Calculated properties

| Formula | System | Theory | Remark | Result |
|---|---|---|---|---|
| amorphous SiO2 with 4.1 OH/nm² | reaction O-H* + HfCp(NMe2)3 → O-Hf(C5H5)(NMe2)2* + HNMe2 (HfCp(NMe2)3 = (cyclopentadienyl)tris(dimethylamido)hafnium) at a full inhibitor layer of butanoic acid (bound by nPrCOOH + OH* → C4H7O2* + H2O; 3.4 per nm²), lateral cell area: 1.45 nm² | rev-vdW-DF2//r²SCAN+rVV10 | not checked against measurements; from a constrained structure, not a true saddle; one patch of a glass that a learned potential made; the slab has a lower form | ETS − E(separated reactants) 0.50 eV; barrier height measured from the adsorbed state 1.29 eV; inhibitor-induced shift in transition-state energy (inhibited minus uninhibited surface, each at its best site) 1.97 eV |
| bare W(110) surface | reaction Ru(tmm)(CO)3 → C7H5O3Ru* + H* (by C-H scission; Ru(tmm)(CO)3 = tricarbonyl(trimethylenemethane)ruthenium) at a full inhibitor layer of ethanol (bound by EtOH → C2H5O* + ½ H2; 6.7 per nm²), less one molecule per cell,, lateral cell area: 1.48 nm² | rev-vdW-DF2//r²SCAN+rVV10 | not checked against measurements; other bonds change too; the inhibitors move aside, over an unknown barrier; the reference layer relaxed to a lower form | ETS − E(separated reactants) 0.69 eV; barrier height measured from the adsorbed state 0.92 eV; inhibitor-induced shift in transition-state energy (inhibited minus uninhibited surface, each at its best site) 5.69 eV; ΔE, separated reactants → adsorbed products 0.31 eV |
| bare Ru(0001) surface | reaction Hf(NMe2)4 → C8H23HfN4* + H* (by C-H scission; Hf(NMe2)4 = tetrakis(dimethylamido)hafnium) at a full inhibitor layer of acetylacetone (enol) (bound by Hacac → C5H7O2* + ½ H2; 2.5 per nm²), lateral cell area: 1.57 nm² | optB88-vdW//r²SCAN+rVV10 | not checked against measurements; the inhibitors move aside, over an unknown barrier | ETS − E(separated reactants) 0.03 eV; barrier height measured from the adsorbed state 1.20 eV; inhibitor-induced shift in transition-state energy (inhibited minus uninhibited surface, each at its best site) 2.76 eV; ΔE, separated reactants → adsorbed products -0.86 eV |
| bare noncrystalline Al2O3 | reaction Hf(NEtMe)4 → Hf(NEtMe)3* + NEtMe* (Hf(NEtMe)4 = tetrakis(ethylmethylamido)hafnium), lateral cell area: 1.11 nm² | r²SCAN+rVV10 | this method missed its lab check on barriers; an unconfirmed saddle; crowded by its periodic images; one patch of a glass that a learned potential made | ETS − E(separated reactants) -3.29 eV |
| amorphous Si3N4 with surface densities of 4.3 NH2 and 4.3 NH per nm² | reaction [C5H7O2]* + HfCp2Cl2 → Cl* + [C5H7O2]Hf(C5H5)2Cl (HfCp2Cl2 = dichlorobis(cyclopentadienyl)hafnium) at a full inhibitor layer of acetylacetone (enol) (bound by Hacac + NH2* → C5H7O2* + NH3; 3.4 per nm²), lateral cell area: 1.16 nm² | HSE06-D3(BJ)//r²SCAN+rVV10 | not checked against measurements; from a constrained structure, not a true saddle; its edge-sharing tetrahedra may be unusually reactive; one patch of a glass that a learned potential made; the slab has a lower form | ETS − E(separated reactants) 5.07 eV; barrier height measured from the adsorbed state 5.88 eV |
| amorphous HfO2 with 6.7 OH/nm² | reaction [C5HF6O2]* + HfCp(NMe2)3 → NMe2* + [C5HF6O2]Hf(C5H5)(NMe2)2* (HfCp(NMe2)3 = (cyclopentadienyl)tris(dimethylamido)hafnium) at a full inhibitor layer of hexafluoroacetylacetone (enol) (bound by Hhfac + OH* → C5HO2F6* + H2O; 2.5 per nm²), less one molecule per cell,, lateral cell area: 1.19 nm² | HSE06-D3(BJ)//r²SCAN+rVV10 | not checked against measurements; from a constrained structure, not a true saddle; one patch of a glass that a learned potential made; the reference layer relaxed to a lower form | ETS − E(separated reactants) 1.25 eV; barrier height measured from the adsorbed state 2.26 eV |
| bare Cu(111) | reaction HfCp(NMe2)3 → Hf(C5H5)(NMe2)2* + NMe2* (HfCp(NMe2)3 = (cyclopentadienyl)tris(dimethylamido)hafnium) at a full inhibitor layer of 1,3-dimethylimidazol-2-ylidene (bound by IMe → C5H7N2* + ½ H2; 3.4 per nm²), less one molecule per cell,, 1.48 nm² cell | rev-vdW-DF2//r²SCAN+rVV10 | not checked against measurements; the inhibitors move aside, over an unknown barrier | ETS − E(separated reactants) 2.17 eV; barrier height measured from the adsorbed state 2.94 eV; inhibitor-induced shift in transition-state energy (inhibited minus uninhibited surface, each at its best site) 2.37 eV; ΔE, separated reactants → adsorbed products 1.63 eV |
| bare Mo(110) surface | reaction GaCl3 → GaCl2* + Cl* at a full inhibitor layer of aniline (bound by aniline → C6H6N* + ½ H2; 2.6 per nm²), less one molecule per cell,, lateral cell area: 1.54 nm² | rev-vdW-DF2//r²SCAN+rVV10 | not checked against measurements; the top may be a constrained point on the way into the layer | ETS − E(separated reactants) -0.32 eV |